Simulation summary

At the DFT (r2SCAN) level, P on Al's site in alpha-Al2O3 (R-3c) (charge -4) (remark: such values missed their lab check, which had only other elements) shows an Al 2p EB(defective) − EB(pristine) in the initial-state picture for an atom 2.2 Å from the defect centre of -2.06 eV, an Al 2p EB(defective) − EB(pristine) in the initial-state picture for an atom 2.3 Å from the defect centre of -1.49 eV, an Al 2p EB(defective) − EB(pristine) in the initial-state picture for an atom 2.5 Å from the defect centre of -1.34 eV, an Al 2p EB(defective) − EB(pristine) in the initial-state picture for an atom 2.9 Å from the defect centre of -1.75 eV, an Al 2p EB(defective) − EB(pristine) in the initial-state picture for an atom 3.0 Å from the defect centre of -1.52 eV and an Al 2p EB(defective) − EB(pristine) in the initial-state picture for an atom 3.1 Å from the defect centre of -1.48 eV.
At the DFT (r2SCAN) level, an O atom occupying a N lattice site in w-AlN (in the q = -1 charge state) (remark: such values missed their lab check, which had only other elements) shows an Al 2p EB(defective) − EB(pristine) in the initial-state picture for an atom 5.3 Å from the defect centre of -0.55 eV.